First-principles data

Crystal; Space group; Case; Functional; Exothermicity of N2 uptake (RPA) [eV per molecule]
YCo2Si2; I4/mmm, No. 139; reaction: uptake_N2; the RPA on a reaction (on r2SCAN's orbitals); 3.71